DFT results

Formula; Symmetry; System; Method; Remark; γ_surf [J/m²]
CsAuTe2Se(11-2) slab; #15; -; r2SCAN+rVV10; -; 0.30
Hf3SiN2(10-12) slab; #194; -; PBEsol; -; 1.94
Ru4Ir3 intermetallic; #166; (0001) slab; r2SCAN; -; 2.57
Ag8Sn3VTe4S8(110) slab; #42; -; r2SCAN+rVV10; perhaps lowered by a distortion; 0.51
aluminum silicide (Al4Si); #87; (121) slab; r2SCAN; -; 0.82
Zr3ZnGa3 intermetallic; #12; (312) slab; r2SCAN; -; 1.84
Hf6Ir7Al16 intermetallic; #225; (111) slab; r2SCAN; -; 1.94
Cu2ZnSiTeSe3(011) slab; #1; -; r2SCAN; -; 0.38